Within r2SCAN on HSE06 geometries, W on Hf's site next to a vacancy of O in monoclinic HfO2 in P21/c (charge 0, spin 1, on the O site with 4 Hf at a mean 2.20 Å, about C1 symmetry, nucleus: Hf with 6 O at 2.02 to 2.24 Å, 3.36 Å from the atom with the most spin) (remark: hardly checked against measurements for such a metal; the isotropic part lacks core polarization) is found to have an isotropic component of the ¹⁷⁷Hf hyperfine tensor of -10.1 MHz and an axial part (A∥ − A_iso)/2 of the ¹⁷⁷Hf hyperfine tensor of -0.51 MHz.